- wurtzite AlN (P63mc), Ca on Al's site next to Zn on Al's site, charge +1, spin 3/2, about Cs symmetry, nucleus: Ca with 5 N at 2.19 to 2.74 Å, part of the defect, 2.22 Å from the atom with the most spin: r²SCAN on HSE06 geometries (remark: a state with opposed spins is lower; the ground state is unsure) quadrupole coupling constant e²qQ/h of ⁴³Ca 3.06 MHz, spin density integrated over the atom's Voronoi cell 0.115 electrons